We ran r2SCAN on r2SCAN+rVV10 geometries on a surface Ru atom (bonded to 9 Ru, and to C and Ru of the adsorbate; 0.1 Å above the adsorbate-free surface's top heavy atom; one of 2 alike) beside intact adsorbed (2,4-dimethylpentadienyl)(ethylcyclopentadienyl)ruthenium on Ru(0001) (clean surface) (adsorbate coverage of 0.99 per nm²) (remark: partly dissociated, with a bond stretched by over 18%) and found that its ground-state q_Bader(Ru) is 0.06 e and its Bader charge on Ru in the core-hole state, including the charge of the hole is -0.25 e.